Simulation summary

At the Pollmann-Büttner model on r2SCAN+rVV10, with the ions' screening level, trigonal Y2CF2 (P-3m1, No. 164) shows a phonon-screened direct-exciton binding energy Eb of 0.0313 eV and a direct exciton radius including ionic screening of 9.2 Å.
At the Pollmann-Büttner model on r2SCAN+rVV10, with the ions' screening level, RbKNa2Br4 (R-3m) shows a phonon-screened direct-exciton binding energy Eb of 0.4237 eV and a direct exciton radius including ionic screening of 4.7 Å.
At the Pollmann-Büttner model on r2SCAN, with the ions' screening level, LiBS2 (I-42d) shows a phonon-screened direct-exciton binding energy Eb of 0.0724 eV and a direct exciton radius including ionic screening of 13.2 Å.
At the Pollmann-Büttner model on r2SCAN+rVV10, with the ions' screening level, monoclinic TlSbP2Se6 (P21, No. 4) shows a phonon-screened direct-exciton binding energy Eb of 0.0503 eV and a direct exciton radius including ionic screening of 9.3 Å.
At the Pollmann-Büttner model on r2SCAN+rVV10, with the ions' screening level, trigonal Hg3PCl3 (P-3m1, No. 164) shows a phonon-screened direct-exciton binding energy Eb of 0.0389 eV and a direct exciton radius including ionic screening of 14.6 Å.
At the Pollmann-Büttner model on r2SCAN, with the ions' screening level, orthorhombic lithium thioindate shows a phonon-screened direct-exciton binding energy Eb of 0.0843 eV and a direct exciton radius including ionic screening of 11.9 Å.
According to Pollmann-Büttner model on r2SCAN+rVV10, with the ions' screening, monoclinic Rb2MgGeBr6 (P21, No. 4) has a phonon-screened direct-exciton binding energy Eb of 0.1854 eV and a direct exciton radius including ionic screening of 4.9 Å.